First-principles data

hexagonal In₆Au₃Sr₂ (space group P6̄2m)
functional: r2SCAN
ratio of absorption cross-section to particle volume for a small sphere suspended in water at wavelengths of 400 to 700 nm: 16 μm²/μm³
ratio of absorption cross-section to particle volume for a small sphere suspended in water at wavelengths of 700 to 1350 nm: 4.7 μm²/μm³

tetragonal CuTe (space group P4/nmm)
functional: r2SCAN+rVV10
ratio of absorption cross-section to particle volume for a small sphere suspended in water at wavelengths of 400 to 700 nm: 35 μm²/μm³
ratio of absorption cross-section to particle volume for a small sphere suspended in water at wavelengths of 700 to 1350 nm: 6.5 μm²/μm³

rhombohedral Ga₂Ta₅C₃ (space group R3̄m)
functional: r2SCAN
ratio of absorption cross-section to particle volume for a small sphere suspended in water at wavelengths of 400 to 700 nm: 11 μm²/μm³
ratio of absorption cross-section to particle volume for a small sphere suspended in water at wavelengths of 700 to 1350 nm: 4.0 μm²/μm³

orthorhombic Rh₅BaSb₂ (space group Immm)
functional: r2SCAN
ratio of absorption cross-section to particle volume for a small sphere suspended in water at wavelengths of 400 to 700 nm: 19 μm²/μm³
ratio of absorption cross-section to particle volume for a small sphere suspended in water at wavelengths of 700 to 1350 nm: 4.5 μm²/μm³

orthorhombic Zn₃Au₂Cu (space group Cmmm)
functional: r2SCAN
ratio of absorption cross-section to particle volume for a small sphere suspended in water at wavelengths of 400 to 700 nm: 20 μm²/μm³
ratio of absorption cross-section to particle volume for a small sphere suspended in water at wavelengths of 700 to 1350 nm: 1.7 μm²/μm³

Mn2GaAl (space group P4/mmm)
functional: r2SCAN
ratio of absorption cross-section to particle volume for a small sphere suspended in water at wavelengths of 400 to 700 nm: 14 μm²/μm³
ratio of absorption cross-section to particle volume for a small sphere suspended in water at wavelengths of 700 to 1350 nm: 5.2 μm²/μm³

orthorhombic AgIrY₃ (space group Fmmm)
functional: r2SCAN
ratio of absorption cross-section to particle volume for a small sphere suspended in water at wavelengths of 400 to 700 nm: 22 μm²/μm³
ratio of absorption cross-section to particle volume for a small sphere suspended in water at wavelengths of 700 to 1350 nm: 5.7 μm²/μm³

monoclinic ZnTi₈C₄ (space group C2/m)
functional: r2SCAN
ratio of absorption cross-section to particle volume for a small sphere suspended in water at wavelengths of 400 to 700 nm: 14 μm²/μm³
ratio of absorption cross-section to particle volume for a small sphere suspended in water at wavelengths of 700 to 1350 nm: 6.7 μm²/μm³

cubic CdPd₃H (space group Pm3̄m)
functional: r2SCAN
ratio of absorption cross-section to particle volume for a small sphere suspended in water at wavelengths of 400 to 700 nm: 19 μm²/μm³
ratio of absorption cross-section to particle volume for a small sphere suspended in water at wavelengths of 700 to 1350 nm: 6.8 μm²/μm³

Pt7InGe2Bi2 (space group I4/mmm)
functional: r2SCAN
ratio of absorption cross-section to particle volume for a small sphere suspended in water at wavelengths of 400 to 700 nm: 14 μm²/μm³
ratio of absorption cross-section to particle volume for a small sphere suspended in water at wavelengths of 700 to 1350 nm: 4.5 μm²/μm³

ThV2Si2C (space group P4/mmm)
functional: r2SCAN
ratio of absorption cross-section to particle volume for a small sphere suspended in water at wavelengths of 400 to 700 nm: 12 μm²/μm³
ratio of absorption cross-section to particle volume for a small sphere suspended in water at wavelengths of 700 to 1350 nm: 5.7 μm²/μm³

orthorhombic BiHg₂Rb₂ (space group Immm)
functional: r2SCAN+rVV10
ratio of absorption cross-section to particle volume for a small sphere suspended in water at wavelengths of 400 to 700 nm: 17 μm²/μm³
ratio of absorption cross-section to particle volume for a small sphere suspended in water at wavelengths of 700 to 1350 nm: 7.9 μm²/μm³

tetragonal InAg₄Cu (space group P4/mmm)
functional: r2SCAN
ratio of absorption cross-section to particle volume for a small sphere suspended in water at wavelengths of 400 to 700 nm: 19 μm²/μm³
ratio of absorption cross-section to particle volume for a small sphere suspended in water at wavelengths of 700 to 1350 nm: 2.0 μm²/μm³

triclinic SnZn₃ (space group P1̄)
functional: r2SCAN
ratio of absorption cross-section to particle volume for a small sphere suspended in water at wavelengths of 400 to 700 nm: 8.3 μm²/μm³
ratio of absorption cross-section to particle volume for a small sphere suspended in water at wavelengths of 700 to 1350 nm: 3.0 μm²/μm³

orthorhombic Sn₃AgCa (space group Cmmm)
functional: r2SCAN
ratio of absorption cross-section to particle volume for a small sphere suspended in water at wavelengths of 400 to 700 nm: 18 μm²/μm³
ratio of absorption cross-section to particle volume for a small sphere suspended in water at wavelengths of 700 to 1350 nm: 4.0 μm²/μm³

tetragonal Cu₂Pd₄Ca (space group I4/mmm)
functional: r2SCAN
ratio of absorption cross-section to particle volume for a small sphere suspended in water at wavelengths of 400 to 700 nm: 19 μm²/μm³
ratio of absorption cross-section to particle volume for a small sphere suspended in water at wavelengths of 700 to 1350 nm: 6.7 μm²/μm³